At the GGA-PBEsol level, B2 TiCu shows a calculated band gap of 0.00 eV.
According to r²SCAN, Cd3MgS2Te2 (Pmm2) (+0.8% biaxial strain in the (100) plane) has a calculated band gap of 1.29 eV.
According to HSE, trigonal NiRhF6 (P-31c) has a calculated band gap of 1.97 eV.
According to HSE, monoclinic CsRbAg6Te4 (C2/m) (-0.8% strain applied along the [001] axis) has a calculated band gap of 2.70 eV.
According to GAM, tetragonal CrNi8 (I4/mmm) has a calculated band gap of 0.00 eV.
At the HSE level, monoclinic Al2Ti2O7 (C2/c) shows a calculated band gap of 5.26 eV.
According to HSE06+D3(BJ), monoclinic VTeS (P2/m) (AFM, alternating (010) planes) has a calculated band gap of 0.00 eV.
According to DD-PBE0, orthorhombic phosphoryl tribromide (Pmn21) (using the POCl3 cell parameters) has a calculated band gap of 6.08 eV.
At the DFT-LDA level, orthorhombic BaSr2Hg4 (Immm) shows a calculated band gap of 0.00 eV.
At the vdW-DF2 level, tetragonal CrPt4AuP (P4/mmm) shows a calculated band gap of 0.00 eV.
According to SOGGA, FePd3 (Pmmn) (spins up-up-down-down) has a calculated band gap of 0.00 eV. When FePd3 (Pm-3m) is measured, the band gap is 0 eV (a metal, no gap).
At the HSE06+D3(BJ) level, monoclinic NbOBrI2 (C2/m) (biaxial ε∥ = -0.5%, (010) plane) shows a calculated band gap of 1.42 eV.